Simulation summary

a V_O carrying 2 extra H atoms near the HfO2/GaN(0001) heterointerface (0.8 Å deep in a-HfO2 on Ga-face GaN (0001), interface 1) was studied in HSE06 hybrid DFT (remark: one site in one model; includes a wider rearrangement of the stack; not checked against measurements), where its binding energy against dissociation into 2 free H atoms (positive = bound), with charge 0 conserved equals 4.82 eV and its Eb(2 H), free-atom reference, positive if bound, EF at EC(GaN) equals 4.82 eV.

near-interfacial V_O defect containing 2 added H atoms, a-ZrO2 on a-SiO2 (depth in a-ZrO2 = 1.2 Å, relative to interface 1) was studied in r2SCAN meta-GGA (remark: one site in one model; not checked against measurements), where its binding energy against dissociation into 2 free H atoms (positive = bound), with charge +1 conserved equals 4.97 eV, its binding energy against dissociation into 2 free H atoms (positive = bound), with charge 0 conserved equals 6.13 eV and its total energy gain from adding 2 free H atoms, with the Fermi level at the bottom of the conduction band of amorphous ZrO2 equals 6.13 eV.

near-interfacial V_O defect containing 2 added H atoms, a-HfO2 on a-SiO2 (depth in a-HfO2 = 1.2 Å, relative to interface 1) was studied in HSE06 hybrid DFT (remark: one site in one model; a nearby site is lower; a lower state of another sort isn't counted; not checked against measurements), where its binding energy against dissociation into 2 free H atoms (positive = bound), with charge +1 conserved equals 4.26 eV.